First-principles data

r²SCAN-D4//PBE0-D3(BJ) run on gaseous [MoCl4]2 (remark: a ground state's spin is unsure) finished: energy of the broken-symmetry singlet relative to the quintet = 2.6 kJ/mol